First-principles data

- Cs3ReO4 (Imm2): HSE06 hybrid DFT unit-cell parameter a 6.653 Å, lattice parameter b 9.522 Å, unit-cell edge length c 6.440 Å
- trigonal ordered Hf0.5Ti0.5Se2 (P-3m1), substitutional In impurity at the Hf site (InHf), 1 in 6: r²SCAN+D3(BJ) unit-cell parameter a 3.657 Å, unit-cell edge length c 24.36 Å, average nearest-neighbor distance at the 6-coordinate dopant site 2.735 Å, volumetric strain based on volume per atom -0.144 %
- orthorhombic intermetallic Hf8Zn11GaAl12 (Fmmm): r2SCAN meta-GGA unit-cell parameter a 8.058 Å, lattice parameter b 16.01 Å, unit-cell edge length c 16.11 Å
- orthorhombic intermetallic Y2IrNiAl (Imm2): r2SCAN meta-GGA unit-cell parameter a 4.147 Å, lattice parameter b 8.464 Å, unit-cell edge length c 5.540 Å
- orthorhombic calcium platinum germanide CaPtGe (Imm2): r2SCAN meta-GGA unit-cell parameter a 4.336 Å, lattice parameter b 7.321 Å, unit-cell edge length c 7.475 Å, crystallographic density Dx 8.615 g/cc, mean NN distance 2.696 Å, minimum distance between any two atoms 2.528 Å
- trigonal WNbS3Se (P3m1), substitutional P impurity at the Se site (PSe) (site 1 of 2), 25% P: r²SCAN+rVV10 unit-cell parameter a 3.285 Å, unit-cell edge length c 24.80 Å, average nearest-neighbor distance at the 3-coordinate dopant site 2.415 Å, volumetric strain based on volume per atom -0.628 %
- trigonal barium scandium ruthenium oxide Ba3ScRu2O9 (P-3m1), substitutional La impurity at the Ba site (LaBa) (site 1 of 2), 1 in 6: DFT (PBEsol) unit-cell parameter a 5.664 Å, unit-cell edge length c 6.922 Å, average nearest-neighbor distance at the 12-coordinate dopant site 2.779 Å, volumetric strain based on volume per atom -0.623 %
- tetragonal intermetallic Ti2RuNiBi2 (I-42d): HSE06 hybrid DFT unit-cell parameter a 6.117 Å, unit-cell edge length c 12.19 Å, crystallographic density Dx 9.806 g/cc, mean NN distance 2.593 Å, average distance d_avg from Ni to the 8 nearest atoms 2.639 Å